Calculated properties

At the r²SCAN level, Pd6PtGeTe2 [I4mm] shows a density of 11.34 g/cm³, an energy above competing phases of 129 meV/atom, a cohesive energy of 4.11 eV/atom and a states at Fermi level of 0.42 per eV per atom. At the G0W0 with spin-orbit coupling level, SiSe₂ [#122] shows a theoretical band gap of 3.84 eV. In the lab, SiSe2 (phase not stated) shows a band gap of 2.4 eV. At the r²SCAN level, Gd₂Ti₂O₇ pyrochlore shows a shear modulus of 107 GPa and a Young's modulus of 273 GPa. At the r²SCAN level, Hf₄MnOs₂Ir [#123] shows a shear modulus of 112 GPa and a Young's modulus of 287 GPa. According to r²SCAN+rVV10, NiTe₃(103) [#58] (treated as non-magnetic) has a work function of 4.89 eV. At the r²SCAN level, Zr2GaSi3 [Pmma] shows a volume of 17.1 Å³/atom. At the r²SCAN level, the (110) surface of HfGeO4 [I41md] shows a surface energy of 1.08 J/m2. According to the study of doping limits (r²SCAN+rVV10, against HSE06's band edges), Ga₂SbS₂ [#147] has a p-type doping limit above the valence-band top of -0.80 eV.